Calculated properties

With BLYP, we obtain for cubic SrAl2O4 (Fd-3m, no. 227) (remark: doubtful: it includes the strain energy of another functional's geometry) a formation energy of -2.98 eV/atom. Measurements on SrAl2O4 (P21) find a formation enthalpy of -2338.9 kJ/mol, or -3.463 eV/atom (298 K). With rVV10, we obtain for TaWS2Te2 (P3m1) a formation energy of -0.50 eV/atom. Calculations on tetragonal MgTiGa2 (P4/mmm, no. 123) with HSE yield a formation energy of -0.34 eV/atom. Calculations on orthorhombic SrCaNi2Zn (Imm2, no. 44) with AM05 yield a formation energy of -0.07 eV/atom. Calculations on orthorhombic Sr2HfO4 (Pbam, no. 55) with HSE yield a formation energy of -3.22 eV/atom. With GGA-PBEsol, we obtain for orthorhombic SnTeSe (Pmn2_1, no. 31) a formation energy of -0.15 eV/atom. Calculations on CaF2-type NiSi2 with revTPSS yield a formation energy of -0.43 eV/atom. Experimentally, NiSi2 (Fm-3m) has a formation enthalpy of -20.7 kcal/mol (CaF2 type). Calculations on ZnHg4S4Te (I-4) with r²SCAN yield a formation energy of -0.35 eV/atom. With r2SCAN+SOC, we obtain for tetragonal AgCuHgGeSe4 (I-4, no. 82) (remark: doubtful: it includes the strain energy of another functional's geometry) a formation energy of -0.28 eV/atom. Calculations on TiCu3Al4 (P4/mmm) with MS-PBEl yield a formation energy of -0.26 eV/atom. With SCAN+rVV10, we obtain for hexagonal NbNi6Ge (P-6m2, no. 187) (remark: doubtful: it includes the strain energy of another functional's geometry) a formation energy of -0.21 eV/atom. With r2SCAN-L, we obtain for rhombohedral Sc3As2 (R-3m, no. 166) a formation energy of -0.93 eV/atom. With BLYP, we obtain for orthorhombic Ti3Zr (Cmmm, no. 65) a formation energy of 0.10 eV/atom. Calculations on monoclinic BaPb2SnTe4 (P2/m, no. 10) with SevenNet-l3i5 (machine-learned potential) yield a formation energy of -0.72 eV/atom. Calculations on Au6Sb3TeSe2 (Cm) with r²SCAN yield a formation energy of -0.02 eV/atom. Calculations on hexagonal ScTiB4 (P6/mmm, no. 191) (2 + 2 superlattice) with RPA@r2SCAN yield a formation energy of -0.95 eV/atom. With SCAN, we obtain for tetragonal B2CTe (I-42d, no. 122) (remark: doubtful: it includes the strain energy of another functional's geometry) a formation energy of 0.44 eV/atom. With TPSS, we obtain for orthorhombic In3B2As5 (Imm2, no. 44) (remark: doubtful: it includes the strain energy of another functional's geometry) a formation energy of 0.09 eV/atom. Calculations on rhombohedral Y2AsTe (R-3m, no. 166) with PET-MAD-S 1.6 (machine-learned potential) yield a formation energy of -1.76 eV/atom. Calculations on BaSrPBr (R3m) with r²SCAN yield a formation energy of -1.85 eV/atom. Calculations on TlAsTe2 (R3m) with GGA-PBEsol yield a formation energy of -0.10 eV/atom. Calculations on trigonal CsKPbF6 (P3m1, no. 156) with HSE yield a formation energy of -2.47 eV/atom. Calculations on orthorhombic LaYOs2Ge2Si4 (Amm2, no. 38) with HSE yield a formation energy of -0.65 eV/atom. Calculations on tetragonal PbZn4SSe4 (I-4m2, no. 119) with HSE yield a formation energy of -0.74 eV/atom. Calculations on tetragonal LaPtGe (I4_1md, no. 109) with SCAN+rVV10 (remark: doubtful: it includes the strain energy of another functional's geometry) yield a formation energy of -1.33 eV/atom. With SG4, we obtain for monoclinic Cu2ZrSe3 (C2/m, no. 12) a formation energy of -0.75 eV/atom. With PET-OMat-S (machine-learned potential), we obtain for cubic TaVMoRu (F-43m, no. 216) a formation energy of -0.27 eV/atom. Calculations on tetragonal SnNb2GaSb2 (P-4m2, no. 115) with GGA-PBEsol yield a formation energy of -0.32 eV/atom. With r2SCAN+SOC, we obtain for orthorhombic TaNbMo (Imma, no. 74) a formation energy of 0.02 eV/atom. With LDA, we obtain for monoclinic SnHgTeSe (Cm, no. 8) a formation energy of -0.18 eV/atom. With HSE, we obtain for hexagonal Li2Ca2PAs (P-6m2, no. 187) (remark: doubtful: it includes the strain energy of another functional's geometry) a formation energy of -1.13 eV/atom. Calculations on Ag2CdGeTe3Se (Cm) with r2SCAN+SOC (remark: doubtful: it includes the strain energy of another functional's geometry) yield a formation energy of -0.24 eV/atom.